Computed values

vdW-DF-cx gives tetragonal Ti2WSi2 [P4/mbm] a density of states within about 0.2 eV of the Fermi energy of 0.403 states/eV per atom.